Calculated properties

When a substitutional Ag impurity at the Pt site (site 2 of 3) in tetragonal Ca2Pt4Si3Zn [P-4m2] (1/16 substitution) is calculated with HSE, the DOS near EF (about ±0.4 eV) is 0.401 states/eV per atom.
We ran GGA-PBEsol on CaPdAgZn [R3m] and found that its E_f is -0.4 eV per atom.